amorphous Y2Si2O7, one Ne atom, at one cell's bottleneck, in a ring of 2 Y, 3 Si and 5 O atoms, centred 1.22 Å from the nearest atom of the undisturbed glass, closest contact Ne to O 2.34 Å / rev-vdW-DF2 on r2SCAN+rVV10 geometries (remark: not checked against measurements; a learned potential made the glass; bonds of the glass change) / barrier to permeation (highest point of the easiest path through the glass, relative to the free gas): 2.20 eV / barrier to diffusion (highest point of the easiest path through the glass, relative to the lowest site): 2.01 eV